First-principles data

crystal; system; method; remark; result
gas-phase dissociative ionization e⁻ + SnCl3(OMe) → SnCl2(OMe)⁺ + Cl + 2 e⁻; -; PBE0-D3(BJ)//ωB97X-D3(BJ); not checked against measurements; thermochemical threshold energy at 0 K 11.85 eV
reduced-density amorphous InGaZnO₄ (ρ = 5.53 g cm⁻³); "Ga atom (with a share of the trapped electrons; neighbours O at 1.86, 1.87 and 1.89 Å; nearest metal Zn at 2.50 Å; 1.62 Å from the defect) at an O vacancy (charge 0; the missing O was bonded to 2 In, 1 Ga and 1 Zn; nearest metals Zn at 1.5 Å, Ga at 1.6 Å, In at 2.3 Å, In at 2.6 Å and Zn at 3.8 Å)"; r2SCAN; "such values missed their lab check; a learned potential made the glass; the sign means little, as η is near 1"; "quadrupole coupling C_Q of ⁷¹Ga 3.6 MHz; field-gradient asymmetry η 0.95"